Calculated properties

formula  symmetry  system  theory  remark  A_iso(⁶⁹Ga) [MHz]  ⁶⁹Ga anisotropic hyperfine parameter b (A∥ = a + 2b) [MHz]
gallium nitride (GaN)  -  arsenic–iron defect pair (As_N–Fe_Ga), charge 0, spin 5/2, about C3v symmetry, nucleus: Ga with 4 N at 1.94 to 1.97 Å, 4.71 Å from the atom with the most spin  DD-PBE0 on HSE06 geometries  the isotropic part lacks core polarization  4.28  0.58
beta-Ga2O3  C2/m  Be on Ga's site next to Be on Ga's site, charge -1, spin 1/2, on the Ga site with 4 O at a mean 1.84 Å and the Ga site with 4 O at a mean 1.84 Å, about Cs symmetry, nucleus: Ga with 6 O at 1.94 to 2.06 Å, 3.22 Å from the atom with the most spin  DD-PBE0 on HSE06 geometries  the isotropic part lacks core polarization  -1.93  0.55
gallium arsenide (GaAs)  -  silicon–hydrogen defect pair (Si_Ga–H_i), charge +1, spin 1/2, about C3v symmetry, nucleus: Ga with 4 As at 2.44 to 2.46 Å, 5.88 Å from the atom with the most spin, mean of 3 alike  DD-PBE0 on HSE06 geometries  this charge is never the stable one; the isotropic part lacks core polarization  47.9  3.59